Calculated properties

compound & symmetry & theory & volume [Å³/atom] \\
\hline
zinc-blende SiGe & F-43m & MS2 & 21.2 \\
Hg3ZnS4 & Amm2 & Stillinger-Weber (force field) & 23.7 \\
monoclinic Ta$_{2}$ScLuO$_{8}$ & #8 & r2SCAN meta-GGA & 14.3 \\
trigonal PtSeTe & #156 & DFT (PBEsol) & 21.8 \\